Simulation summary

According to r2SCAN, AlTa2C MAX phase has a r.m.s. amplitude of thermal vibration of Ta along the c-axis at T = 298 K of 0.050 Å, a 298 K rms displacement ⟨u_⊥c²⟩^(1/2) of tantalum atoms of 0.049 Å, a r.m.s. amplitude of thermal vibration of Al along the c-axis at T = 298 K of 0.058 Å, a 298 K rms displacement ⟨u_⊥c²⟩^(1/2) of aluminum atoms of 0.085 Å, a r.m.s. amplitude of thermal vibration of C along the c-axis at T = 298 K of 0.062 Å and a 298 K rms displacement ⟨u_⊥c²⟩^(1/2) of carbon atoms of 0.057 Å.
According to r2SCAN, Sr3MnN3 (Cmcm) has a √⟨u_a²⟩ of N at 298 K of 0.095 Å, a b-axis RMS displacement of N at 298 K of 0.090 Å and a r.m.s. amplitude of thermal vibration of N along the c-axis at T = 298 K of 0.097 Å.
According to r2SCAN, Sn2ZrBa3O9 (P-3m1, no. 164) has a r.m.s. amplitude of thermal vibration of O along the c-axis at T = 298 K of 0.088 Å and a 298 K rms displacement ⟨u_⊥c²⟩^(1/2) of oxygen atoms of 0.088 Å.
According to r2SCAN, SnZrCa2O6 (R3, no. 146) has a r.m.s. amplitude of thermal vibration of Ca along the c-axis at T = 298 K of 0.093 Å, a 298 K rms displacement ⟨u_⊥c²⟩^(1/2) of calcium atoms of 0.077 Å, a r.m.s. amplitude of thermal vibration of Zr along the c-axis at T = 298 K of 0.060 Å, a 298 K rms displacement ⟨u_⊥c²⟩^(1/2) of zirconium atoms of 0.057 Å, a r.m.s. amplitude of thermal vibration of Sn along the c-axis at T = 298 K of 0.057 Å and a 298 K rms displacement ⟨u_⊥c²⟩^(1/2) of tin atoms of 0.054 Å.
According to r2SCAN, Al2Zn2Ba (I4/mmm, no. 139) has a r.m.s. amplitude of thermal vibration of Ba along the c-axis at T = 298 K of 0.092 Å, a 298 K rms displacement ⟨u_⊥c²⟩^(1/2) of barium atoms of 0.091 Å, a r.m.s. amplitude of thermal vibration of Zn along the c-axis at T = 298 K of 0.128 Å, a 298 K rms displacement ⟨u_⊥c²⟩^(1/2) of zinc atoms of 0.100 Å, a r.m.s. amplitude of thermal vibration of Al along the c-axis at T = 298 K of 0.099 Å and a 298 K rms displacement ⟨u_⊥c²⟩^(1/2) of aluminum atoms of 0.112 Å.
At the r2SCAN level, PtCu2Y2SrBa2O10 (C2/m, no. 12) shows a √⟨u_a²⟩ of Ba at 298 K of 0.072 Å, a b-axis RMS displacement of Ba at 298 K of 0.081 Å, a r.m.s. amplitude of thermal vibration of Ba along the c-axis at T = 298 K of 0.114 Å, a √⟨u_a²⟩ of Sr at 298 K of 0.079 Å, a b-axis RMS displacement of Sr at 298 K of 0.078 Å and a r.m.s. amplitude of thermal vibration of Sr along the c-axis at T = 298 K of 0.091 Å.
At the r2SCAN level, Ga12BaO19 (P63mc, no. 186) shows a r.m.s. amplitude of thermal vibration of Ba along the c-axis at T = 298 K of 0.071 Å, a 298 K rms displacement ⟨u_⊥c²⟩^(1/2) of barium atoms of 0.072 Å, a r.m.s. amplitude of thermal vibration of Ga along the c-axis at T = 298 K of 0.072 Å, a 298 K rms displacement ⟨u_⊥c²⟩^(1/2) of gallium atoms of 0.059 Å, a r.m.s. amplitude of thermal vibration of O along the c-axis at T = 298 K of 0.071 Å and a 298 K rms displacement ⟨u_⊥c²⟩^(1/2) of oxygen atoms of 0.069 Å.
According to r2SCAN, PdNaPS4 (I4/mcm, no. 140) has a r.m.s. amplitude of thermal vibration of Na along the c-axis at T = 298 K of 0.250 Å, a 298 K rms displacement ⟨u_⊥c²⟩^(1/2) of sodium atoms of 0.185 Å, a r.m.s. amplitude of thermal vibration of Pd along the c-axis at T = 298 K of 0.084 Å, a 298 K rms displacement ⟨u_⊥c²⟩^(1/2) of palladium atoms of 0.139 Å, a r.m.s. amplitude of thermal vibration of P along the c-axis at T = 298 K of 0.091 Å and a 298 K rms displacement ⟨u_⊥c²⟩^(1/2) of phosphorus atoms of 0.138 Å.
According to r2SCAN, Y2O2(CN2) (P63/mmc) has a r.m.s. amplitude of thermal vibration of Y along the c-axis at T = 298 K of 0.069 Å, a 298 K rms displacement ⟨u_⊥c²⟩^(1/2) of yttrium atoms of 0.070 Å, a r.m.s. amplitude of thermal vibration of C along the c-axis at T = 298 K of 0.074 Å, a 298 K rms displacement ⟨u_⊥c²⟩^(1/2) of carbon atoms of 0.089 Å, a r.m.s. amplitude of thermal vibration of O along the c-axis at T = 298 K of 0.080 Å and a 298 K rms displacement ⟨u_⊥c²⟩^(1/2) of oxygen atoms of 0.079 Å.
At the r2SCAN level, Ir2MgO6 (P42/mnm, no. 136) shows a r.m.s. amplitude of thermal vibration of Mg along the c-axis at T = 298 K of 0.060 Å, a 298 K rms displacement ⟨u_⊥c²⟩^(1/2) of magnesium atoms of 0.068 Å, a r.m.s. amplitude of thermal vibration of Ir along the c-axis at T = 298 K of 0.044 Å, a 298 K rms displacement ⟨u_⊥c²⟩^(1/2) of iridium atoms of 0.049 Å, a r.m.s. amplitude of thermal vibration of O along the c-axis at T = 298 K of 0.060 Å and a 298 K rms displacement ⟨u_⊥c²⟩^(1/2) of oxygen atoms of 0.071 Å.
At the r2SCAN+rVV10 level, LiClO4·3H2O (P63mc) shows a r.m.s. amplitude of thermal vibration of O along the c-axis at T = 298 K of 0.171 Å and a 298 K rms displacement ⟨u_⊥c²⟩^(1/2) of oxygen atoms of 0.138 Å.
At the r2SCAN level, SnZnCu2S4 (P-42c, no. 112) shows a r.m.s. amplitude of thermal vibration of S along the c-axis at T = 298 K of 0.096 Å and a 298 K rms displacement ⟨u_⊥c²⟩^(1/2) of sulfur atoms of 0.094 Å.
According to r2SCAN, Na3POS3 (Cmc21, no. 36) has a √⟨u_a²⟩ of O at 298 K of 0.125 Å, a b-axis RMS displacement of O at 298 K of 0.139 Å, a r.m.s. amplitude of thermal vibration of O along the c-axis at T = 298 K of 0.105 Å, a √⟨u_a²⟩ of S at 298 K of 0.130 Å, a b-axis RMS displacement of S at 298 K of 0.129 Å and a r.m.s. amplitude of thermal vibration of S along the c-axis at T = 298 K of 0.142 Å.
According to r2SCAN, TaPbF7 (P21/m, no. 11) has a √⟨u_a²⟩ of Pb at 298 K of 0.120 Å, a b-axis RMS displacement of Pb at 298 K of 0.123 Å, a r.m.s. amplitude of thermal vibration of Pb along the c-axis at T = 298 K of 0.112 Å, a √⟨u_a²⟩ of Ta at 298 K of 0.085 Å, a b-axis RMS displacement of Ta at 298 K of 0.091 Å and a r.m.s. amplitude of thermal vibration of Ta along the c-axis at T = 298 K of 0.097 Å.
According to r2SCAN, Sr5V3O12F (P63/m) has a r.m.s. amplitude of thermal vibration of F along the c-axis at T = 298 K of 0.201 Å and a 298 K rms displacement ⟨u_⊥c²⟩^(1/2) of fluorine atoms of 0.107 Å.
At the r2SCAN level, ZrSmF7 (P21/c, no. 14) shows a √⟨u_a²⟩ of F at 298 K of 0.131 Å, a b-axis RMS displacement of F at 298 K of 0.137 Å and a r.m.s. amplitude of thermal vibration of F along the c-axis at T = 298 K of 0.132 Å.
At the r2SCAN level, MoMg2SrN4 (Pmn21, no. 31) shows a √⟨u_a²⟩ of Sr at 298 K of 0.079 Å, a b-axis RMS displacement of Sr at 298 K of 0.105 Å, a r.m.s. amplitude of thermal vibration of Sr along the c-axis at T = 298 K of 0.087 Å, a √⟨u_a²⟩ of Mg at 298 K of 0.082 Å, a b-axis RMS displacement of Mg at 298 K of 0.082 Å and a r.m.s. amplitude of thermal vibration of Mg along the c-axis at T = 298 K of 0.083 Å.
At the r2SCAN level, Ta2Mg3O8 (C2/c, no. 15) shows a √⟨u_a²⟩ of O at 298 K of 0.088 Å, a b-axis RMS displacement of O at 298 K of 0.092 Å and a r.m.s. amplitude of thermal vibration of O along the c-axis at T = 298 K of 0.091 Å.
According to r2SCAN, Al4CON2 (I-42m, no. 121) has a r.m.s. amplitude of thermal vibration of Al along the c-axis at T = 298 K of 0.059 Å, a 298 K rms displacement ⟨u_⊥c²⟩^(1/2) of aluminum atoms of 0.059 Å, a r.m.s. amplitude of thermal vibration of C along the c-axis at T = 298 K of 0.060 Å, a 298 K rms displacement ⟨u_⊥c²⟩^(1/2) of carbon atoms of 0.064 Å, a r.m.s. amplitude of thermal vibration of O along the c-axis at T = 298 K of 0.065 Å and a 298 K rms displacement ⟨u_⊥c²⟩^(1/2) of oxygen atoms of 0.063 Å.
According to r2SCAN, beta-TaBiO4 has a √⟨u_a²⟩ of O at 298 K of 0.090 Å, a b-axis RMS displacement of O at 298 K of 0.092 Å and a r.m.s. amplitude of thermal vibration of O along the c-axis at T = 298 K of 0.091 Å.
At the r2SCAN+U level, Ba2MnTiO6 (R-3m) shows a r.m.s. amplitude of thermal vibration of O along the c-axis at T = 298 K of 0.077 Å and a 298 K rms displacement ⟨u_⊥c²⟩^(1/2) of oxygen atoms of 0.078 Å.
At the r2SCAN level, Ga2CaS4 (Cccm, no. 66) shows a √⟨u_a²⟩ of Ca at 298 K of 0.134 Å, a b-axis RMS displacement of Ca at 298 K of 0.117 Å, a r.m.s. amplitude of thermal vibration of Ca along the c-axis at T = 298 K of 0.110 Å, a √⟨u_a²⟩ of Ga at 298 K of 0.078 Å, a b-axis RMS displacement of Ga at 298 K of 0.105 Å and a r.m.s. amplitude of thermal vibration of Ga along the c-axis at T = 298 K of 0.106 Å.
At the r2SCAN level, CuK2Cs4Si2O8 (P42/mnm, no. 136) shows a r.m.s. amplitude of thermal vibration of Si along the c-axis at T = 298 K of 0.093 Å, a 298 K rms displacement ⟨u_⊥c²⟩^(1/2) of silicon atoms of 0.104 Å, a r.m.s. amplitude of thermal vibration of O along the c-axis at T = 298 K of 0.125 Å and a 298 K rms displacement ⟨u_⊥c²⟩^(1/2) of oxygen atoms of 0.133 Å.
According to r2SCAN, Ge3Si2O(PO4)6 (P-31c) has a r.m.s. amplitude of thermal vibration of Ge along the c-axis at T = 298 K of 0.066 Å, a 298 K rms displacement ⟨u_⊥c²⟩^(1/2) of germanium atoms of 0.065 Å, a r.m.s. amplitude of thermal vibration of Si along the c-axis at T = 298 K of 0.067 Å, a 298 K rms displacement ⟨u_⊥c²⟩^(1/2) of silicon atoms of 0.064 Å, a r.m.s. amplitude of thermal vibration of P along the c-axis at T = 298 K of 0.070 Å and a 298 K rms displacement ⟨u_⊥c²⟩^(1/2) of phosphorus atoms of 0.064 Å.